Computed values

formula & symmetry & theory & remark & result \\
\hline
RbKNaAs & F-43m & DFT-r2SCAN & - & CBM effective mass 0.14 mₑ \\
orthorhombic V2HfWS8 & Pmm2, #25 & rVV10 & without LO-TO splitting & highest optical phonon frequency at Γ 382 cm-1 \\